First-principles data

Within DFT (r2SCAN), GaB3NP3 in Pm, no. 6 is found to have a volume of 12.0 Å³/atom.
BaMnCO3F2 in P63/m (spins alternating (0001) planes) was studied in mTASK, where its magnetic moment per atom equals 0.00 μ_B/atom.
Si3Sn in Fm-3m, no. 225 was studied in DFT (r2SCAN), where its volume equals 17.9 Å³/atom.
Within DFT (r2SCAN), UBi2O6 in P-3m1, no. 164 (remark: without LO-TO splitting) is found to have a highest-frequency Γ mode without LO–TO splitting of 640 cm-1.
Within DFT-PBEsol, TiCoGe in P-62m is found to have an average DOS within approximately ±0.2 eV of the Fermi level of 0.814 states/eV per atom, a spin polarization near E_F of 5.99 %, an arithmetic mean of the Voigt and Reuss shear moduli of 88.79 GPa, an E_VRH of 230.3 GPa, an elastic stiffness c11 of 295.8 GPa and an elastic stiffness c12 of 117.7 GPa.
PbCd3S4 in Pm, no. 6 (biaxial ε_∥ = +2.25%, (001) plane) was studied in hybrid DFT (HSE06), where its volume equals 28.0 Å³/atom.
C3H12GaN in R3m, no. 160 (under an applied pressure of 6 GPa) was studied in HSE06+D3, where its computed energy band gap equals 6.61 eV.
Within DFT (r2SCAN), LaCoPb in P4/nmm, no. 129 is found to have a magnetic moment per atom of 0.61 μ_B/atom.
K3SiH7 in P4/mbm was studied in HSE06@PBE, where its computed minimum vertical band gap equals 4.054 eV.
Within DFT-PBEsol, Sc3MnPd4 in P4/mmm, no. 123 is found to have a magnetic moment per atom of 0.37 μ_B/atom.
Within rev-vdW-DF2, SrIrGe3 in I4mm, no. 107 (+1.5% [110] uniaxial strain) is found to have a computed energy band gap of 0.00 eV.
Ba7FeBi2O2 in I4/mmm was studied in TASK, where its maximum atom-resolved spin moment equals 3.556 Bohr magnetons.